| Crystal | Symmetry | Case | Theory | Calculated E_gap [eV] |
|---|---|---|---|---|
| ordered LuCl1.5I1.5 | P-6, No. 174 | - | DD-RSH-CAM | 4.02 |
| YScCTe | P-3m1 | on the lattice of YScCSe | DFT (LDA) | 0.00 |